Simulation summary

Task: estimate the r²SCAN result for scandium phosphide (Sc5P3) (P6_3/mcm).
Answer: E_f -1.32 eV per atom

Task: estimate the r²SCAN result for Cu3AsSe2S2 (Pmn2_1).
Answer: calculated density 5.15 g/cc, energy above the convex hull of competing phases 22 meV per atom and energy of cohesion 3.43 eV per atom

Q: What does DD-r2SCANH with spin-orbit coupling give for gallium monophosphide (GaP)?
A: The DD-r²SCANH Eg(min. direct) − Eg(fundamental) is 0.56 eV.

Q: What does r2SCAN+rVV10 give for Sc2CoCuSn2 (P3m1)?
A: The bulk modulus K is 90 GPa.

Task: estimate the Meep, on r2SCAN with the gap of HSE06 result for Sc3CrO6 (R-3).
Answer: wire-grid polarisation extinction ratio for 248 nm light 0.4 dB and WGP transmittance at 248 nm 99 %

Q: What does r2SCAN+rVV10 give for L10 CrPt (P4/mmm)?
A: The E_f is -0.47 eV per atom.

Q: What does r2SCAN with the gap of HSE06, with independent particles give for strontium lanthanum oxide (Sr2La2O5) (Cmce)?
A: The largest principal static electronic refractive index n(0) is 2.01 and the E0 (Wemple-DiDomenico model) is 9.5 eV.

Task: estimate the Boltzmann equation in r2SCAN result for Cu2ZnSiTe4 (I-4) (temperature: 300).
Answer: κl,avg (300 K, phonon BTE, r2SCAN) 7.86 W/m·K, worst-direction phonon thermal conductivity kph at 300 K (Boltzmann transport, r2SCAN) 7.81 W/m·K, ratio of largest to smallest principal lattice thermal conductivity at 300 K from the phonon Boltzmann equation at the r²SCAN level 1.01, mean relative phonon linewidth at 300 K (r2SCAN) 1.2 % and ratio of coherence conductivity κc to total lattice thermal conductivity κL at 300 K (BTE with the r2SCAN functional) 1.03 %

Q: What does r²SCAN give for MgZrNb2O8 (P2) (temperature: 300)?
A: The largest principal value of the r2SCAN BTE lattice thermal conductivity tensor at 300 K is 5.86 W/m·K, the r2SCAN-BTE orientationally averaged lattice thermal conductivity at 300 K in the isotopically pure limit is 4.39 W/m·K, the four-phonon scattering fraction for heat-carrying modes at 300 K from the Boltzmann transport equation with r2SCAN is 5.1 %, the cutoff MFP giving half of the total lattice thermal conductivity at 300 K by the BTE with the r2SCAN meta-GGA is 23.7 nm, the lattice thermal conductivity along the a axis at 300 K from the Boltzmann transport equation with r2SCAN is 4.46 W/m·K and the κph(300 K) parallel to b from the Peierls–Boltzmann equation at the r²SCAN level is 2.85 W/m·K.

Q: What does Meep, on r2SCAN+U with the gap of HSE06 give for PbCrO(BO3) (Pnma)?
A: The wire-grid polarisation extinction ratio for 193 nm light is 33.0 dB and the WGP transmittance at 193 nm is 20 %.

Q: What does HSE06 give for gold indium oxide (AuIn3O6) (C2/m)?
A: The net spin moment is 0.00 μ_B/atom.

Q: What does r²SCAN give for mercury beryllium telluride (Hg2BeTe3) (Cc) (temperature: 300)?
A: The phonon thermal conductivity along the c axis at 300 K from r2SCAN Boltzmann transport calculations is 0.77 W/m·K.